Calculated properties

[r2SCAN+rVV10] Li and V co-doped wurtzite AlN (16.7% and 16.7% of cation sites, respectively), relaxed lattice parameters and positions (zero stress), one Al₃₂Li₈V₈N₄₈ SQS, no configurational averaging: volume per cation site = 21.23 Å³, c/a ratio = 1.564, mean internal parameter u = 0.3976, net spin moment of the cell (from a start with parallel spins) = 2 μB